First-principles data

| crystal | case | method | remark | mean Br-Sn ICOHP (added Br bonded to 1 Sn) [eV] | mean Br-Sn bond order ICOBI (added Br bonded to 1 Sn) |
|---|---|---|---|---|---|
| (110) face of hydroxylated rutile SnO2 (terminal OH: 4.7 nm⁻², bridging OH: 4.7 nm⁻²) with 4.7 OH nm⁻² replaced by Br | 1.29 nm² cell | r2SCAN+rVV10 | from a provisional projection; sensitive to the slab's thickness | -4.61 | 0.69 |